Simulation summary

Crystal; Space group; Method; Result
half-Heusler TiRhSb; F-43m; r²SCAN; formation energy -0.95 eV per atom
tetragonal CaPt3P (calcium platinum phosphide); I4mm; r²SCAN; "density of states within about 0.2 eV of the Fermi energy 0.579 states/eV per atom; isotropically averaged Drude plasma energy 3.960 eV; intraband plasma frequency ω_p (E ∥ ab) 3.466 eV; Drude plasma frequency for light polarized along c 4.798 eV; orientationally averaged ρλ figure of merit 13.02 10⁻¹⁶ Ω m²; ρλ perpendicular to the c-axis 16.97 10⁻¹⁶ Ω m²"
BeCd2ZnSe4; R3m; GGA-PBEsol; bulk modulus B_0 58 GPa
HfPbSi2CGe3; Cm; MACE-MPA-0 (machine-learned potential); bulk modulus B_0 52 GPa